{"compound": "Rb2GeCl4(012)", "space_group": "#62", "method": "r2SCAN+rVV10", "surface energy σ [J m-2]": 0.2}
{"compound": "TiW2MnFe5Al3(116)", "space_group": "#119", "system": "without spin polarization", "method": "r2SCAN meta-GGA", "surface energy σ [J m-2]": 3.2}
{"compound": "RbNaAgSbSe4", "space_group": "I-4", "system": "(100) surface", "method": "r2SCAN+rVV10", "surface energy σ [J m-2]": 0.3}
{"compound": "Mg8Rh5(331)", "space_group": "#227", "method": "r2SCAN meta-GGA", "surface energy σ [J m-2]": 1.3}